Computed values

| Formula | Space group | System | Functional | Remark | Result |
|---|---|---|---|---|---|
| A15 Ta3Si | No. 223 | - | DFT-PBEsol | doubtful | average DOS within approximately ±0.4 eV of the Fermi level 0.875 states/eV per atom |
| O9 Re1 W2 | No. 65 | V_O^{×} center (site 3 of 4), 24-atom cell | optB88-vdW | doubtful | average DOS within approximately ±0.4 eV of the Fermi level 0.328 states/eV per atom |
| Au1 Nb1 | No. 221 | - | DFT-PBEsol | - | average DOS within approximately ±0.4 eV of the Fermi level 1.325 states/eV per atom; mixing energy relative to Nb and Au in the Im-3m structure 88.37 meV per atom |
| Co1 P1 W1 | No. 62 | - | r²SCAN+rVV10 | - | average DOS within approximately ±0.4 eV of the Fermi level 0.588 states/eV per atom |
| ordered PbGe2.5Si2.5 | No. 156 | Bi_Pb center (site 2 of 2), 1 in 6 | DFT-r2SCAN | - | average DOS within approximately ±0.4 eV of the Fermi level 0.145 states/eV per atom |
| C2 Si3 | No. 166 | B_C center (site 2 of 2), 1 in 16 | SCAN | - | average DOS within approximately ±0.4 eV of the Fermi level 0.077 states/eV per atom |
| FeB-type TiSi | - | B_i^{×} center, 32-atom cell | DFT-PBE | - | average DOS within approximately ±0.4 eV of the Fermi level 0.440 states/eV per atom |
| ordered Hf0.75Zr0.25N | No. 139 | - | DFT-r2SCAN | - | average DOS within approximately ±0.4 eV of the Fermi level 0.298 states/eV per atom |
| B4 Mg1 Sc1 | No. 47 | B_i^{×} center, 24-atom cell | DFT-PBE | - | average DOS within approximately ±0.4 eV of the Fermi level 0.197 states/eV per atom |
| Al1 Co1 | No. 123 | Zn_Al center, under -0.5% of biaxial strain in the (001) plane, 1 in 16 | DFT-PBE | - | average DOS within approximately ±0.4 eV of the Fermi level 0.423 states/eV per atom |
| MoVS4 | P-6m2 | - | DFT (LDA) | - | average DOS within approximately ±0.4 eV of the Fermi level 0.382 states/eV per atom; spin polarisation in the vicinity of the Fermi level -4.60 %; highest spin magnetic moment among all atomic sites 0.465 μB |
| 3C-Ag | - | Zn_Ag center, 1 in 27 | DFT-PBE | doubtful | average DOS within approximately ±0.4 eV of the Fermi level 0.256 states/eV per atom |
| Ag1 Al1 Te2 | No. 6 | Cd_Ag center (site 2 of 4), 1 in 8 | DFT-PBEsol | - | average DOS within approximately ±0.4 eV of the Fermi level 0.433 states/eV per atom |
| HfZrC2 | P4/mmm | - | DFT-PBE | - | average DOS within approximately ±0.4 eV of the Fermi level 0.143 states/eV per atom |
| Au2 Cu7 Zn3 | No. 150 | - | DFT-PBEsol | - | average DOS within approximately ±0.4 eV of the Fermi level 0.292 states/eV per atom |
| Te2 Ti1 | No. 227 | - | DFT-PBE | - | average DOS within approximately ±0.4 eV of the Fermi level 0.485 states/eV per atom |